Calculated properties

calcium gallium oxide (CaGa4O7) (space group C2/c) (temperature: 300) was studied in PBEsol, where its largest eigenvalue of the κl tensor at 300 K (Peierls–Boltzmann equation, DFT-PBEsol) equals 7.54 W m-1 K-1, its κl,avg (300 K, isotopically pure, BTE, PBEsol) equals 5.66 W m-1 K-1, its PBEsol-BTE ratio of four-phonon to total scattering for heat-transporting modes at T = 300 K equals 11.5 %, its Λ50 (PBEsol phonon BTE, 300 K) equals 26.7 nm, its κ_lat (a axis, 300 K, PBEsol BTE) equals 4.83 W m-1 K-1 and its b-axis lattice thermal conductivity κ_lat at 300 K (PBEsol, phonon BTE) equals 4.58 W m-1 K-1. Within PBEsol, Ca2NiO6Te (space group P2_1/c) (temperature: 300) (remark: without scattering by spins) is found to have a largest eigenvalue of the κl tensor at 300 K (Peierls–Boltzmann equation, DFT-PBEsol) of 5.05 W m-1 K-1, a κl,avg (300 K, isotopically pure, BTE, PBEsol) of 4.65 W m-1 K-1, a κ_lat (a axis, 300 K, PBEsol BTE) of 4.66 W m-1 K-1, a b-axis lattice thermal conductivity κ_lat at 300 K (PBEsol, phonon BTE) of 4.42 W m-1 K-1 and a PBEsol phonon thermal conductivity in the c direction at 300 K from the Boltzmann transport equation of 4.46 W m-1 K-1.